- amorphous InGaZnO4 (cooled at 270 K/ps), O atom (bonded to 1 In, 1 Ga and 1 Zn; 2.48 Å from the defect) at an O vacancy holding one H (charge -1; as H on metal; the missing O was bonded to 2 In and 2 Ga; nearest metals Ga at 2.1 Å, In at 2.4 Å, Ga at 2.4 Å, In at 2.8 Å and In at 3.2 Å): LAK on r²SCAN geometries (remark: such values missed their lab check; a learned potential made the glass; it may ionize in a larger cell; metals trap two of the electrons, and in HSE06 such forms are almost never as stable as charge +1; includes a lasting rearrangement of the glass) quadrupole coupling C_Q of ¹⁷O 4.62 MHz
- amorphous mixed oxide of indium, gallium and zinc in the atomic proportions 1:3:2, O atom (bonded to 1 In and 3 Zn; 3.35 Å from the defect) at an O vacancy (charge 0; the missing O was bonded to 2 Ga and 1 Zn; nearest metals Ga at 1.6 Å, Ga at 1.7 Å, Zn at 1.8 Å, Ga at 3.7 Å and Zn at 3.9 Å): HSE06 on r²SCAN geometries (remark: such values missed their lab check; a learned potential made the glass; the sign means little, as η is near 1) quadrupole coupling C_Q of ¹⁷O -2.77 MHz
- amorphous mixed oxide of indium, gallium and zinc in the atomic proportions 4:1:1, O atom (bonded to 2 In and 2 Zn; to 2 In, 1 Ga and 1 Zn without the defect; 3.09 Å from the defect) at interstitial H (charge -1; as H on metal; nearest metals In at 1.8 Å, In at 2.5 Å, In at 2.9 Å, Zn at 3.3 Å and Zn at 3.5 Å): HSE06 on r²SCAN geometries (remark: such values missed their lab check; a learned potential made the glass; usually not the lowest form at this charge; includes a lasting rearrangement of the glass) quadrupole coupling C_Q of ¹⁷O -2.75 MHz
- amorphous mixed oxide of indium, gallium and zinc in the atomic proportions 1:1:4, O atom (bonded to 1 In and 3 Zn at 1.97 to 2.15 Å), pristine, quenched model 2: LAK on r²SCAN geometries (remark: such values missed their lab check; a learned potential made the glass) quadrupole coupling C_Q of ¹⁷O 2.20 MHz
- amorphous mixed oxide of indium, gallium and zinc in the atomic proportions 2:1:1, O atom (bonded to 3 In and 1 Ga at 1.91 to 2.36 Å), pristine, quenched model 3: r2SCAN (remark: such values missed their lab check; a learned potential made the glass) quadrupole coupling C_Q of ¹⁷O 3.22 MHz, field-gradient asymmetry η 0.68
- amorphous mixed oxide of indium, gallium and zinc in the atomic proportions 2:2:1, O atom (bonded to 1 In, 1 Ga and 1 Zn; 2.78 Å from the defect) at interstitial H (charge -1; as H on metal; nearest metals Ga at 1.6 Å, Ga at 2.4 Å, Zn at 2.5 Å, Zn at 3.0 Å and In at 3.5 Å): r2SCAN (remark: such values missed their lab check; a learned potential made the glass; usually not the lowest form at this charge; includes a lasting rearrangement of the glass) quadrupole coupling C_Q of ¹⁷O 3.92 MHz, field-gradient asymmetry η 0.50
- amorphous In-Zn-O with In:Zn = 1:3, O atom (bonded to 4 In; 3.63 Å from the defect) at interstitial H (charge +1; as a hydroxyl; nearest metals Zn at 2.4 Å, Zn at 2.5 Å, Zn at 2.6 Å, In at 2.7 Å and Zn at 2.8 Å): LAK on r²SCAN geometries (remark: such values missed their lab check; a learned potential made the glass; includes a lasting rearrangement of the glass) quadrupole coupling C_Q of ¹⁷O 3.28 MHz
- amorphous mixed oxide of indium, gallium and zinc in the atomic proportions 3:1:2, O atom (bonded to 2 Ga and 1 Zn at 1.83 to 1.94 Å) (the higher in coupling of 2 such), pristine, quenched model 4: LAK on r²SCAN geometries (remark: such values missed their lab check; a learned potential made the glass) quadrupole coupling C_Q of ¹⁷O 5.24 MHz